{"formula": "amorphous indium gallium zinc oxide with an atomic ratio of In:Ga:Zn = 1:3:6", "case": "O atom (bonded to 1 Ga and 3 Zn; 3.90 Å from the defect) at an O vacancy (charge +2; the missing O was bonded to 1 In and 2 Zn; nearest metals In at 2.1 Å, Zn at 2.3 Å, Zn at 3.0 Å, Ga at 3.3 Å and Zn at 3.4 Å)", "xc": "DFT (r2SCAN)", "remark": "not checked against measurements; a learned potential made the glass; without the cell's charged background, about 0.2 eV higher per unit of positive charge; with the core hole its sign may differ", "O 1s BE shift (initial state only) vs. mean O BE of the defect-free film [eV]": 0.60, "initial-state O 1s core-level binding energy shift relative to the same atom in the defect-free structure [eV]": 0.07}
{"formula": "gaseous Ru(MeCp)", "case": "name: (methylcyclopentadienyl)ruthenium", "xc": "ωB97M-V//ωB97X-D3(BJ)", "remark": "not checked against measurements; a ground state's spin is unsure", "adiabatic electron affinity E_ea [eV]": 0.36, "negative-ion vertical detachment energy [eV]": 0.33}
{"formula": "a-SiO2 slab with 4.1 surface OH per nm²", "case": "MoO2Cl2 adsorbed on a full inhibitor layer of aniline (bound by aniline + OH* → C6H6N* + H2O; 3.4 per nm²), supercell area of 1.45 nm²", "xc": "rev-vdW-DF2//r2SCAN+rVV10", "remark": "not checked against measurements; one patch of a glass that a learned potential made; the slab has a lower form", "molecular E_ads, negative for exothermic adsorption [eV]": -0.50}
{"formula": "surface step CH3CH(CH3)NC(CH3)(O)NCH(CH3)CH3* + O* → CH3CH(CH3)NC(CH3)(O)NC(CH3)CH3* + OH* on the (0001) face of cobalt", "xc": "r2SCAN+rVV10//rev-vdW-DF2", "remark": "not checked against measurements", "reaction energy with each species adsorbed separately [eV]": 0.07}
{"formula": "β-Ga2O3", "sg": "C2/m", "case": "Mg on Ga's site next to a vacancy of O, charge 0, spin 1/2, on the O site with 3 Ga at a mean 1.91 Å and the Ga site with 6 O at a mean 2.00 Å, about C1 symmetry, nucleus: Ga with 3 O at 1.84 to 1.87 Å, with the most spin", "xc": "PBEsol on HSE06 geometries", "remark": "this charge is never the stable one; the isotropic part lacks core polarization", "isotropic hf interaction constant a of ⁶⁹Ga [MHz]": 2057, "dipolar hyperfine coupling T(⁶⁹Ga) (A∥ = A_iso + 2T) [MHz]": 63.6}
{"formula": "decomposition of adsorbed Mo(PF2)(PF3) to adsorbed Mo(PF3) and adsorbed PF2 on the Mo(110) surface", "xc": "harmonic transition-state theory on rev-vdW-DF2", "remark": "this method missed its lab check on barriers", "log10(k_f/s⁻¹) at 200 °C": 10.4, "log10(k_f/s⁻¹) at 300 °C": 10.8, "log10(k_f/s⁻¹) at 400 °C": 11.2, "log10 of the reverse rate constant in s⁻¹ at 300 °C, per site at unit coverages": 11.2}
{"formula": "HfZrO4", "sg": "Pc", "case": "vacancy of O next to a vacancy of O, polar orthorhombic phase, Hf and Zr in alternate (001) planes, charge +1, spin 1/2, on the O site with 1 Hf and 2 Zr at a mean 2.11 Å and the O site with 2 Hf and 2 Zr at a mean 2.19 Å, about C1 symmetry, nucleus: Hf with 7 O at 2.04 to 2.26 Å, 6.5 Å from the atom with the most spin", "xc": "PBEsol on HSE06 geometries", "remark": "the isotropic part lacks core polarization", "¹⁷⁷Hf Fermi contact hyperfine interaction [MHz]": 13.3, "axial part (A∥ − A_iso)/2 of the ¹⁷⁷Hf hyperfine tensor [MHz]": 0.39}
{"formula": "rhombohedral ZnInGaO4", "sg": "R3m, #160", "case": "tantalum replacing indium (Ta_In), ordered cell, q = +2, no phonon-electron scattering, n_def = 1e20 cm⁻³, isotropic average", "xc": "r2SCAN + T-matrix and Boltzmann transport", "remark": "this method missed its lab check on dopants that give free carriers; the real, disordered material conducts heat much less well", "κ_L (300 K, defect mass perturbation only) [W/(m·K)]": 23.0}
{"formula": "the gas-phase reaction PF4 → PF3 + F", "xc": "r2SCAN-D4//PBE0-D3(BJ)", "bond dissociation enthalpy at 298 K [kJ mol⁻¹]": 265.1}
{"formula": "amorphous indium gallium zinc oxide with an atomic ratio of In:Ga:Zn = 2:1:1", "case": "O atom (bonded to 3 In; to 4 In without the defect; 2.84 Å from the defect) at an O vacancy holding one H (charge +1; as H on metal; the missing O was bonded to 3 In and 1 Ga; nearest metals In at 2.0 Å, Ga at 2.0 Å, In at 2.7 Å, In at 3.3 Å and Ga at 3.6 Å)", "xc": "DFT (r2SCAN)", "remark": "such values missed their lab check; a learned potential made the glass", "¹⁷O NMR quadrupolar coupling parameter C_Q [MHz]": 4.93, "quadrupolar asymmetry parameter η_Q": 0.37}
{"formula": "amorphous Si2N2O", "case": "reaction Si-O + HBr → Si-Br + H-O of one molecule with one Si-O bond, at one 1.6 Å bond picked as typical, with the attacked Si bonded to 3 O and 1 N, and the leaving O to 2 Si at an angle of 145° to the bond, in the product", "xc": "r2SCAN+rVV10", "remark": "a learned potential made the glass; other bonds change too; the attacked bond doesn't fully break", "Si–O distance for the scissile bond (attacked to departing atom) [angstrom]": 1.94, "internuclear distance r between the attacked silicon and the bromine of the attacking molecule [angstrom]": 2.30, "separation between the incoming molecule's Br and the transferred H [angstrom]": 3.52, "internuclear distance r from the migrating H to the leaving-group O [angstrom]": 0.99}
{"formula": "amorphous In-Ga-Zn oxide (In:Ga:Zn = 1:4:1)", "case": "In atom (neighbours O at 2.09, 2.09, 2.12, 2.21 and 2.30 Å; nearest metal Ga at 3.11 Å; 4.92 Å from the defect) at an O vacancy (charge +1; the missing O was bonded to 3 Ga and 1 Zn; nearest metals Ga at 1.7 Å, Ga at 2.0 Å, Ga at 2.4 Å, Zn at 2.6 Å and Ga at 3.6 Å)", "xc": "HSE06 on r2SCAN geometries", "remark": "a learned potential made the glass; this form is never the stable one in HSE06", "s-projected atomic spin population (PAW sphere) [electrons]": 0.004, "l = 1 projected spin population in the atom's PAW augmentation sphere [electrons]": 0.002, "n_d↑ − n_d↓ in the atom's PAW sphere [electrons]": 0.000}
{"formula": "N + Hf system (two neutral atoms in free space)", "case": "ΔE = E_pair − ΣE_atom, lowest electronic state identified", "xc": "scalar-relativistic ωB97M-V", "remark": "not checked against measurements", "V(r = 0.2 Å) [eV]": 8008.4, "V(r = 0.25 Å) [eV]": 4873.1, "V(r = 0.3 Å) [eV]": 3169.2, "V(r = 0.35 Å) [eV]": 2129.2, "V(r = 0.4 Å) [eV]": 1466.0, "V(r = 0.45 Å) [eV]": 1037.2}
{"formula": "an isolated pair of neutral B and Y atoms", "case": "lowest electronic state found, relative to the separate atoms", "xc": "scalar-relativistic MP2", "remark": "not checked against measurements", "V(r = 0.4 Å) [eV]": 838.8, "V(r = 0.45 Å) [eV]": 608.1, "V(r = 0.5 Å) [eV]": 451.4, "V(r = 0.6 Å) [eV]": 264.8, "V(r = 0.7 Å) [eV]": 163.3, "V(r = 0.8 Å) [eV]": 101.3}
{"formula": "neutral Sc atom interacting with a second neutral Sc atom in vacuum", "case": "ΔE = E_pair − ΣE_atom, lowest electronic state identified", "xc": "scalar-relativistic ωB97M-V", "remark": "not checked against measurements", "V(r = 1.8 Å) [eV]": 1.932, "V(r = 2 Å) [eV]": 0.733, "V(r = 2.2 Å) [eV]": 0.527}
{"formula": "the second intermediate in the aqueous cleavage of the Zr-N bond of Zr(OH)3-NH2 (a cluster model of the oxidised surface of a nitride of Zr) by H3PO4", "case": "3 further explicit waters, etchant at 1 mol/L, a path on which the metal first binds the new group; at this point: with the bond whole and a new group other than water on the metal", "xc": "ωB97M-V/SMD//B3LYP-D4", "Wiberg bond index (WBI) for the Zr-N bond to the departing group": 0.38, "q_IAO(central Zr) [e]": 1.70, "IAO charge on the leaving N [e]": -0.78}
{"formula": "Si", "case": "substitutional selenium atom (Se_Si), net charge +2 e", "xc": "hybrid DFT (HSE06)", "remark": "from a small supercell, whose images affect the defect strongly", "isotropic on-site force constant of Se [eV/Å²]": 8.5}
{"formula": "unpassivated germanium (100) in the p(2×2) tilted-dimer structure", "case": "C atom (in C5MoO5; bonded to O and Mo; one of 5 alike) of reacted Mo(CO)6 (split into C5MoO5 (on Ge) and CO (on Ge)), coverage = 0.78/nm2", "xc": "r2SCAN ΔSCF on r2SCAN+rVV10 geometries", "remark": "not checked against measurements; other products may be lower", "initial-state part of the C 1s shift (relative to C bonded to O and Mo in gaseous hexacarbonylmolybdenum) [eV]": -0.05}
{"formula": "H_i defect in an MIM stack, Pt(111)/a-Al2O3/Pt(111)", "case": "1.1 Å from the outermost atomic plane of the electrode at interface 1, 9.9×10¹³ cm⁻²", "xc": "LAK", "remark": "one site in one model; run without spin; not checked against measurements", "formation energy with the electron reservoir at the electrode Fermi level and H2 molecules as the atomic reservoir [eV]": -0.27}
{"formula": "Hf0.75Zr0.25O2:Sr (Pca2₁, 3.12% cation-site substitution, 1.56% of O sites vacant for charge balance)", "case": "unstressed, disorder represented by a single Hf23Zr8SrO63 quasirandom cell", "xc": "DFT-PBEsol", "remark": "not checked against measurements", "VRH bulk modulus [GPa]": 207, "isotropic aggregate shear modulus, (G_V + G_R)/2 [GPa]": 103}
{"formula": "gaseous ZrCl2(NMe2)2", "xc": "PBE0-D3(BJ)", "d_min(Zr-Cl), central atom to ligand [angstrom]": 2.377, "longest Zr–Cl distance from central atom to ligand [angstrom]": 2.387, "Zr-L bond length (L bound through N) [angstrom]": 1.996, "partial charge on the central Zr from IAO population analysis [e]": 1.32, "Q_Bader of the central Zr [e]": 2.36}
{"formula": "the reaction Ir(MeCp)(cod)* → Ir(cyclo[CCH2CH2CHCHCH2CH2CH])(MeCp)* + H* on Ir(111)", "case": "cod: 1,5-cyclooctadiene", "xc": "harmonic transition-state theory on r2SCAN+rVV10//rev-vdW-DF2", "remark": "the same calculation in rev-vdW-DF2 missed its lab check on barriers; no saddle was found on the path", "log10(k_f/s⁻¹) at 200 °C": 12.0, "log10(k_f/s⁻¹) at 300 °C": 12.0, "log10(k_f/s⁻¹) at 400 °C": 12.1, "log10 of the reverse rate constant in s⁻¹ at 300 °C, per site at unit coverages": -13.3, "log10 of the reactive sticking probability at 300 °C": 0.0}
{"formula": "rock salt-type GaN:Y (4.17% of cations)", "case": "unstressed, disorder represented by a single Ga46Y2N48 quasirandom cell", "xc": "r2SCAN+rVV10", "remark": "not checked against measurements", "cell parameter a [angstrom]": 4.246}
{"formula": "the reaction CuI* → Cu* + I* on Al-terminated θ-CuAl2(001) precovered with 10.9 Al per nm²", "case": "1.46 nm² cell", "xc": "RPBE//rev-vdW-DF2", "remark": "the saddle has no imaginary mode on a rigid slab", "reverse barrier height, E_b,rev, from products at infinite separation on the surface [eV]": 0.49, "E_a,app (from the gas-phase reactant) [eV]": -2.69, "TS energy shift, covered minus clean surface, gas-referenced [eV]": -0.56}